First-principles data

r2SCAN meta-GGA run on Ti₆RuAlC₄ [P-6m2], Sn substitutional on Al, substitution level 1/4 finished: density of states within about 0.4 eV of the Fermi level = 0.365 states/eV per atom
HSE06 hybrid DFT run on Sc₄PdAu₂Ga [R-3m], Zn substitutional on Ga, substitution level 1/4 finished: substitution energy = 0.43 eV
DFT-LDA run on Y₃Ag₂Si₄ [C2/m] finished: density of states within about 0.4 eV of the Fermi level = 0.385 states/eV per atom
HSE06 hybrid DFT run on rock-salt ScS [Fm-3m], Sn substituting for Sc, 1 in 16 finished: density of states within about 0.4 eV of the Fermi level = 0.391 states/eV per atom
r2SCAN meta-GGA run on Co₂PdNi₂ (001) surface [I4/mmm], d_slab = 8.8 Å finished: work function = 4.49 eV
GW (G0W0 from HSE06) run on InGa₆P₃As₄ [P1], neutral antisite P on the As sublattice (site 4 of 4), 28-atom simulation cell finished: calculated widest gap near the Fermi level = 1.619 eV, calculated gap between filled and empty levels = 1.619 eV
r2SCAN meta-GGA run on ordered Sn₀.₂₅Si₀.₇₅ (010) surface [Imm2], H-capped slab of thickness 6.6 Å finished: ionization potential = 4.58 eV
PBEsol+DMFT run on Fe₂Co₅Ni₃ [P3m1], Pt substitutional on Co (site 5 of 5), 20% Pt doping finished: largest lasting moment of a d shell in the paramagnet = 1.692 μB, largest instantaneous moment of a d shell = 2.345 μB
r2SCAN+D3(BJ)+SOC run on Ag₃In (10-10) surface [P6₃/mmc], d_slab = 10.2 Å finished: work function = 4.29 eV
HSE06 hybrid DFT run on Mo₂GaC MAX phase [P6₃/mmc], Ru substitutional on Mo, substitution level 1/16 finished: density of states within about 0.4 eV of the Fermi level = 0.422 states/eV per atom
DFT (PBEsol) run on Mg₂Hg₂TeSe₃ [Pm] finished: bulk modulus = 45 GPa
HSEsol run on KSrNb2O6 [Cmmm], S substituting for O (site 2 of 2), 1 in 18 finished: density of states within about 0.4 eV of the Fermi level = 0.150 states/eV per atom
vdW-DF-C09 run on Hf₇C₂N₅ [I4/mmm] finished: density of states within about 0.4 eV of the Fermi level = 0.242 states/eV per atom
DFT-LDA run on Ag3Cu [P-6m2], (11-20) surface, 4.2 Å film (remark: doubtful) finished: work function = 4.78 eV
r2SCAN meta-GGA run on Ga₂B₅P₆Sb [R3m], neutral B vacancy (site 5 of 5), 42-site supercell, all Δμ = 0 relative to the elemental phases (remark: doubtful: a label or description may not fit the structure that was computed) finished: defect formation energy = 1.38 eV
DFT (PBEsol) run on La₂NiGa₆ (311) surface [Fm-3m], d_slab = 10.6 Å finished: work function = 3.63 eV